DFT results

MACE-MPA-0 (machine-learned potential) predicts that Mg$_2$CaBN$_3$ (space group P6$_3$/mmc, No. 194) (ε$_{biax}$ = -1.5% in the (0001) plane, all other strains zero) has a lowest zone-centre optic mode frequency (negative when imaginary) of 59.92 1/cm. DFT-HSE06 predicts that CaZn$_2$AlSi (space group Imm2, No. 44) has a lowest zone-centre optic mode frequency (negative when imaginary) of 108.9 1/cm. DFT-PBEsol gives ZrTiGeSi3 (space group C2) a lowest zone-centre optic mode frequency (negative when imaginary) of 133.3 1/cm, an EPC constant λ of 0.331 and a mean free path l$_e$ of conduction electrons at 300 K of 10.43 nm. DFT-PBEsol predicts that the sodium rhodium fluoride NaRhF6 (space group R-3) has a lowest zone-centre optic mode frequency (negative when imaginary) of -53.83 1/cm. DFT-PBEsol gives RuPt$_2$ (space group P$\bar{3}$m1, No. 164) a lowest zone-centre optic mode frequency (negative when imaginary) of 78.76 1/cm, a phonon contribution to the basal-plane electrical resistivity at 300 K of 9.585 μΩ·cm, a c-axis ρ$_e$-ph at 300 K of 13.01 μΩ·cm, an EPC constant λ of 0.524 and a mean free path l$_e$ of conduction electrons at 300 K of 5.547 nm. r²SCAN+D3(BJ) predicts that LuHfSbO6 (space group P312) has a lowest zone-centre optic mode frequency (negative when imaginary) of 82.90 1/cm, a relative permittivity ε$_r$ (electronic contribution, averaged over directions) of 3.921, a static refractive index n(0) averaged over directions of 1.980 and an optical birefringence (extraordinary minus ordinary) of -0.164. PET-MAD-S 1.6 (machine-learned potential) gives Ag$_4$Al (space group Immm, No. 71) a lowest zone-centre optic mode frequency (negative when imaginary) of 51.51 1/cm. PET-MAD-S 1.6 (machine-learned potential) predicts that the hafnium vanadium palladium silicide HfVPd2Si4 (space group P4/mmm) has a lowest zone-centre optic mode frequency (negative when imaginary) of 47.56 1/cm.